DFT results

La6PdAu (space group I4/mmm) by r2SCAN -> states at Fermi level with spin-orbit coupling 1.11 per eV per atom
ThFe5P3 (space group Pnma) by r2SCAN -> states at Fermi level with spin-orbit coupling 0.49 per eV per atom
Au8Sn3Bi3 (space group C2/m) by r2SCAN -> states at Fermi level with spin-orbit coupling 0.39 per eV per atom
Sc8P3Te4S (space group R-3m) by r2SCAN -> states at Fermi level with spin-orbit coupling 0.43 per eV per atom
NbV3Sn2C2 (space group P3m1) by r2SCAN -> states at Fermi level with spin-orbit coupling 0.54 per eV per atom
V2W2Al (space group C2/m) by r2SCAN -> states at Fermi level with spin-orbit coupling 0.58 per eV per atom, cohesive energy with spin-orbit coupling 5.71 eV/atom
Ni3Te2 (space group C2/m) by r2SCAN+rVV10 -> states at Fermi level with spin-orbit coupling 0.75 per eV per atom
Ag2AuSnS4 (space group I-42m) by r2SCAN -> states at Fermi level with spin-orbit coupling 0.70 per eV per atom
Hf2ZrIrAu2Al3 (space group Amm2) by r2SCAN -> states at Fermi level with spin-orbit coupling 0.45 per eV per atom
ordered Hf1.5Zr0.5Ge (space group Fmm2) by r2SCAN -> states at Fermi level with spin-orbit coupling 0.42 per eV per atom
YHf3N4 (space group P63/mmc) by r2SCAN -> states at Fermi level with spin-orbit coupling 0.28 per eV per atom, cohesive energy with spin-orbit coupling 7.07 eV/atom
TaPdP2 (space group Pnma) by r2SCAN -> states at Fermi level with spin-orbit coupling 0.26 per eV per atom
ZrV2Te6 (space group C2/m) by r2SCAN+rVV10 -> states at Fermi level with spin-orbit coupling 0.52 per eV per atom
Hf3Ru3Ge2Si (space group P-62m) by r2SCAN -> states at Fermi level with spin-orbit coupling 0.38 per eV per atom
SrPdAuAl2 (space group P4/nmm) by r2SCAN -> states at Fermi level with spin-orbit coupling 0.53 per eV per atom
Zr3Co2Sn3 (space group Cmcm) by r2SCAN -> states at Fermi level with spin-orbit coupling 0.76 per eV per atom
KPu2SnBr8 (space group P2/m) by r2SCAN+rVV10 -> states at Fermi level with spin-orbit coupling 0.75 per eV per atom
AgHg6F12 (space group R-3) by r2SCAN -> states at Fermi level with spin-orbit coupling 0.07 per eV per atom
LaNiSb (space group P6_3mc) by r2SCAN -> states at Fermi level with spin-orbit coupling 0.33 per eV per atom
Mg4Pd5Sb4 (space group R3m) by r2SCAN -> states at Fermi level with spin-orbit coupling 0.37 per eV per atom
Ca2AuZn2As3 (space group P6_3/mmc) by r2SCAN -> states at Fermi level with spin-orbit coupling 0.03 per eV per atom
Zr6IrPt (space group I4/mmm) by r2SCAN -> states at Fermi level with spin-orbit coupling 0.84 per eV per atom, cohesive energy with spin-orbit coupling 6.14 eV/atom
Ba4YBi3O12 (space group Im-3m) by r2SCAN -> states at Fermi level with spin-orbit coupling 0.19 per eV per atom
Sr2AgAu3Zn4 (space group P-4m2) by r2SCAN -> states at Fermi level with spin-orbit coupling 0.40 per eV per atom